1. amorphous La2O3/amorphous SiO2 heterostructure, mean line of the regular O atoms inside the amorphous La2O3 in a stack: PBEsol ΔSCF on HSE06 geometries (remark: one small model of the interface) XPS binding energy of O 1s from the valence-band edge of amorphous La2O3, with single-line calibration to experiment 527.75 eV
2. Ni(CO)4 adsorbed on the (010) surface of NiSi with mixed Ni/Si termination (lattice parameters b < a < c): rev-vdW-DF2 d_min(Ni_ads-Ni_surf) 2.50 Å, nearest surface Si distance from adsorbate Ni 2.67 Å, nearest surface Si distance from adsorbate C 1.93 Å, nearest surface Ni distance from adsorbate C 1.93 Å, nearest surface Si distance from adsorbate O 1.72 Å, longest intra-adsorbate Ni-C bond length 2.04 Å
3. amorphous InGaZnO4, Ga atom (with a share of the trapped electrons; neighbours O at 1.90, 1.92 and 1.94 Å; nearest metal Zn at 2.59 Å; 3.98 Å from the defect) at an O vacancy holding one H (charge -1; as H on metal; the missing O was bonded to 1 In, 2 Ga and 1 Zn; nearest metals Ga at 1.8 Å, Ga at 2.1 Å, In at 2.3 Å, Zn at 2.4 Å and In at 3.7 Å): r²SCAN (remark: a learned potential made the glass; metals trap two of the electrons, and in HSE06 such forms are almost never as stable as charge +1) s-electron gain inside the atomic sphere vs. the same atom with no defect 0.10
4. β-Si3N4 in P63/m, Sb on Si's site, charge +1, no free-carrier scattering, averaged over directions: PBEsol (partly with r2SCAN force constants) + T-matrix and Boltzmann transport (remark: the same calculation in r2SCAN missed its lab check on dopants that give free carriers; the defect's scattering is probably a little low; may not be converged in the phonon mesh; this method makes the pure crystal's conductivity far too high; a defect's relative effect may be much too large) number density of defects degrading the 300 K lattice thermal conductivity by 10% 2.8e+18 cm^-3, number density of defects degrading the 300 K lattice thermal conductivity by 50% 4.6e+19 cm^-3
5. adlayer of atomic Al on Al-terminated θ-CuAl2(001), lateral cell area: 1.46 nm²: r2SCAN+rVV10//rev-vdW-DF2 (remark: not checked against measurements) ΔE_f per adsorbate at 0.7 nm^-2 vs. Al(s), mean 0.16 eV, ΔE_f per adsorbate at 10.9 nm^-2 vs. Al(s), mean 0.02 eV, ΔE_f per adsorbate at 13.7 nm^-2 vs. Al(s), mean 0.01 eV, ΔE_f per adsorbate at 14.4 nm^-2 vs. Al(s), mean 0.02 eV, ΔE_f per adsorbate at 15.1 nm^-2 vs. Al(s), mean 0.03 eV, ΔE_f per adsorbate at 15.7 nm^-2 vs. Al(s), mean 0.03 eV
6. GeCl2(NiPr2)⁻ + Cl dissociation channel of isolated GeCl3(NiPr2)⁻: ωB97M-V//ωB97X-D3(BJ) (remark: not checked against measurements) energy change on dissociation at 0 K 2.06 eV
7. free pair of neutral manganese and tin atoms, b = 0 trajectory on the lowest electronic state found, as a function of relative translational energy: scalar-relativistic r2SCAN (remark: not checked against measurements) minimum approach distance at an energy of 1000 eV 0.612 Å, minimum approach distance at an energy of 3000 eV 0.4348 Å
8. NH3 adsorbed on Si-terminated NbSi2(10-12): r2SCAN+rVV10//rev-vdW-DF2 (remark: the same calculation in rev-vdW-DF2 missed its lab check) adsorption energy, with more negative values meaning stronger binding -0.98 eV
9. gaseous GeMe3(OiPr), name: isopropoxytrimethylgermane: ωB97X-D3(BJ) max. bond angle C-Ge-O 109 degrees
10. bare Cu(110), aniline adsorbed, 1.08 nm² cell, gas at 10 Pa: transition-state theory on rev-vdW-DF2//r2SCAN+rVV10 (remark: this method missed its lab check on desorption) base-10 logarithm of the equilibrium fractional coverage of the intact adsorbate at 250 °C, without reactions -2.6
11. gaseous Ta(CF3)F4, name: tetrafluoro(trifluoromethyl)tantalum: ωB97M-V without VV10//ωB97X-D3(BJ) magnitude of the dipole moment 0.74 D
12. gaseous InH3(SMe2), name: (dimethyl sulfide)trihydridoindium: ωB97M-V//ωB97X-D3(BJ) (remark: not checked against measurements; DFT may falsely share the charge between the ion's pieces) IE_ad (cation made up of loosely associated fragments) 8.26 eV
13. unsupported 8-cation-layer (001) slab cleaved from ferroelectric o-HfO2 (Pca21), polarization along the c axis, (1×2) surface cell, 1 O²⁻ added to the positive side and 1 removed from the negative side per 52 Å²: r2SCAN+rVV10 (remark: not checked against measurements) average bond length d_avg in cation layer 1 counted from the face on the positive side of the polarization 2.032 Å, average bond length d_avg in cation layer 2 counted from the face on the positive side of the polarization 2.124 Å, average bond length d_avg in cation layer 3 counted from the face on the positive side of the polarization 2.138 Å, average bond length d_avg in cation layer 4 counted from the face on the positive side of the polarization 2.132 Å, average bond length d_avg in cation layer 5 counted from the face on the positive side of the polarization 2.132 Å, average bond length d_avg in cation layer 6 counted from the face on the positive side of the polarization 2.131 Å
14. AlN(10-10), with one F on each top Al and one H on each top N, surface F atom (bonded to Al; level with the surface's top heavy atom; one of 6 alike): r2SCAN+rVV10 interatomic distance between bonded F and Al atoms 1.66 Å
15. hexagonal Ru in P6_3/mmc, no. 194, cleavage through a sheet of Ca on Ru sites in the (0001) plane, Γ_Ca = 3.95 nm⁻² (1 per 4 primitive 2D cells), cell charge q = 0, cleaved between atomic planes spaced by 2.13 Å: PBEsol on rescaled r2SCAN geometries (remark: the same calculation in r2SCAN missed its lab check) segregation energy per Ca atom from the bulk to the relaxed fracture surface (negative for an embrittler) -3.66 eV, relative change in relaxed W_sep vs. the pure crystal -38.1 %
16. splitting of chemisorbed SiH3OH into adsorbed SiH2OH and a hydrogen adatom on Si-terminated Mo5Si3(110): r2SCAN+rVV10//rev-vdW-DF2 (remark: the same calculation in rev-vdW-DF2 missed its lab check; only an estimate, as no saddle converged) activation barrier relative to the adsorbed reactant 0.36 eV, E_TS − E(gas-phase reactant) -1.16 eV
17. zinc-blende Si0.5Ge0.5, Cd replacing Si (Cd_Si), atomically ordered alloy, net magnetization 2 μB/cell (q = 0), 1 μB/cell (q = -1): HISS (remark: the spin is unsure) ΔQ in the one-dimensional configuration coordinate diagram (0/-1) 1.96 amu^½ Å, ΔR_max between charge states 0 and -1 0.08 Å
18. amorphous SiO2 with 4.1 OH per nm², reaction [C4H10O3P]* + Ru(PhEt)(Et-chd) → [C4H10O3P]Ru(PhEt)* + Et-chd (Ru(PhEt)(Et-chd) = (1-ethyl-1,4-cyclohexadiene)(ethylbenzene)ruthenium) at a full inhibitor layer of butylphosphonic acid (bound by BuPO3H2 + OH* → PC4H10O3* + H2O; 3.4 per nm²), 1.45 nm² cell, gas at 10 Pa: transition-state theory on rev-vdW-DF2//r2SCAN+rVV10 (remark: not checked against measurements; no saddle was found; one patch of a glass that a learned potential made; the products lie above the transition state; the slab has a lower form; with estimated vibrations) log10 of the net rate per site in s⁻¹ at 150 °C, for this reaction in the absence of competing ones -30.2, log10 of the net rate per site in s⁻¹ at 250 °C, for this reaction in the absence of competing ones -23.6, log10 of the net rate per site in s⁻¹ at 350 °C, for this reaction in the absence of competing ones -19.2
19. Al substituting for Si at the coincidence interface of tetragonal WSi2(110) with Ti-terminated TiN(111), one solute atom per 0.71 nm², matched at 4:9 surface cells, rotated by 0.2°, TiN strained by 1.2% and 0.4%: r²SCAN (remark: not checked against measurements; an idealized interface, with no sites tried inside the TiN) minimum segregation energy over all sites, relative to a substitutional site in bulk WSi2 (negative if bound) 0.05 eV
20. amorphous In-Ga-Zn-O (In:Ga:Zn = 5:1:3), In atom (bonded to 5 O; 3.29 Å from the defect) at an O vacancy holding one H (charge +1; as H on metal; the missing O was bonded to 3 In and 1 Zn; nearest metals In at 1.9 Å, In at 2.5 Å, In at 2.5 Å, Zn at 2.6 Å and In at 3.3 Å): r²SCAN (remark: such values missed their lab check, which had only other elements; a learned potential made the glass; includes a lasting rearrangement of the glass) ¹¹⁵In quadrupolar coupling constant C_Q -273 MHz, electric field gradient asymmetry parameter 0.30
21. N2H4 on Ge(100)-(2×1) with each dimer atom capped by a single H, undissociated, 0.78 molecules/nm²: r2SCAN+rVV10 net Bader charge of the adsorbate -0.01 e, ΔE_vac on adsorption -0.13 eV
22. Ca-doped monoclinic Hf0.5Zr0.5O2 (P21/c) with Ca on 3.12% of cation sites and charge-compensating vacancies on 1.56% of O sites, coherent with the (111) plane of the polar phase at +1% biaxial strain, in its own most stable orientation, one SQS supercell (Zr16Hf15CaO63): r2SCAN+rVV10 average dynamical charge of Ca, Born (transverse) 2.59 e, average dynamical charge of Hf, Born (transverse) 5.18 e, average dynamical charge of Zr, Born (transverse) 5.25 e, average dynamical charge of O, Born (transverse) -2.61 e
23. Al_6 on clean distorted-cubic TaN(100), putative global minimum, unreacted with the surface: r2SCAN+rVV10 (remark: this method missed its lab check; a larger cell may hold a lower, longer shape; the slab's magnetism may be an artefact; a soft, vacancy-free slab, unlike the real crystal) average adatom–adatom binding energy per atom of the cluster, isolated-adatom reference (positive = attractive) 0.20 eV, energy to remove one atom from the cluster as an isolated adatom 0.26 eV, excess energy per atom relative to the bulk metal 0.15 eV, binding energy per atom relative to free atoms (positive = bound) 3.58 eV, splitting energy into 4-atom + 2-atom adsorbed clusters 0.19 eV, splitting energy into 3-atom + 3-atom adsorbed clusters 0.33 eV
24. rhombohedral GeP3 in R-3m, no. 166, r2SCAN-optimized geometry: LAK + Boltzmann transport with a constant mean free path (remark: the same calculation in r2SCAN missed its lab check) 1/(e·abs(mean R_H)) at 295 K 2.81 ×10²² cm⁻³, μ_H/λ at 295 K (mean free path λ in nm) 0.988 cm² V⁻¹ s⁻¹
25. hydroxylated α-Al2O3(0001), with 15.3 bridging OH per nm², band of the rock of CH3 bonded to O (6 modes per cell) at the reacting site after the step O-H* + Hf(OMe)4 → O-Hf(OMe)3* + MeOH, 1.4 nm² cell: GGA-PBEsol (remark: not checked against measurements; the product may have lower forms) IR intensity per cell with the field normal to the surface 41 km/mol
26. cubic Al in Fm-3m, no. 225, A step (close-packed, with a square microfacet) on the (111) surface, no reconstruction, monolayer-high, from the (223) vicinal surface with 11.5 Å wide terraces: r2SCAN+rVV10 on rescaled PBEsol geometries (remark: such dipoles came out smaller than the few measured ones) step dipole moment per repeat unit (positive when it reduces the work function) -0.072 D
27. N_O in amorphous In-Ga-Zn-O (In:Ga:Zn = 1:3:2), O site originally coordinated by three Ga at 1.85, 1.87 and 1.89 Å, Fermi level at the CBM, relative to ½N2 and ½O2: r²SCAN (remark: a learned potential made the glass; not checked against measurements, and a related check on crystals missed; one site in one model) formation energy in charge state +1 5.67 eV, formation energy in charge state -1 3.32 eV
28. cubic AlAs in F-43m, no. 216, slip by 1/2[1-10] on (111), shuffle set, ε_xx = ε_yy = +2% with x and y in the slip plane: PBEsol on r2SCAN geometries (remark: not checked against measurements) unstable stacking energy, atoms relaxed laterally as well as along the fault normal 976 mJ/m²
29. amorphous TiO2 with 4.1 OH per 100 Å² of surface, reaction OH* + AcOH → OAc* + H2O (AcOH = acetic acid), slab cell with a surface area of 1.46 nm²: r2SCAN+rVV10 (remark: one patch of a glass that a learned potential made) final-state (FS) bond length of the new Ti–O bond 2.08 Å
30. amorphous In-Ga-Zn-O (In:Ga:Zn = 5:1:6), In atom (bonded to 6 O; 3.66 Å from the defect) at an O vacancy holding one H (charge +1; as H on metal; the missing O was bonded to 4 In; nearest metals In at 1.9 Å, In at 2.3 Å, In at 2.3 Å, In at 2.4 Å and In at 3.8 Å): r²SCAN (remark: not checked against measurements; a learned potential made the glass; without the cell's charged background, about 0.2 eV higher per unit of positive charge; with the core hole its sign may differ) initial-state In 1s core-level binding energy shift relative to the In average in the defect-free film -0.22 eV, defect-induced initial-state shift in the In 1s binding energy of the same atom 0.10 eV
31. the gas-phase ion-pair formation e⁻ + InMe(nBu) → InMe⁻ + nBu⁺ (rearranged) + e⁻: CCSD(T)//ωB97X-D3(BJ) (remark: not checked against measurements) thermodynamic threshold (T = 0 K) 7.87 eV
32. amorphous indium zinc oxide with an atomic In:Zn ratio of 5:1, O atom (neighbours In at 2.05 Å (which has 4 O), In at 2.07 Å (5 O), In at 2.11 Å (5 O); 2.75 Å from the defect) at an O vacancy (charge 0; the missing O was bonded to 3 In; nearest metals In at 1.9 Å, In at 2.5 Å, In at 2.5 Å, In at 3.1 Å and In at 3.3 Å): LAK ΔSCF on r2SCAN geometries (remark: not checked against measurements; a learned potential made the glass; it may ionize in a larger cell) O 1s core-level shift (CLS) from the mean O binding energy in the pristine film -0.38 eV